* SnSi2Ge3 (space group Imm2): GW (G₀W₀@PBEsol) computed band gap 0.68 eV
* ordered Sn0.125Si0.875C (space group P3m1): HSE06@PBE computed band gap 1.74 eV
* HgCd2STe2 (space group P3m1), on the lattice of HgZn2STe2: HSE06 computed band gap 0.47 eV
* SnSrTi2O6 (space group P4/mmm): GW (G₀W₀@PBE) computed band gap 2.86 eV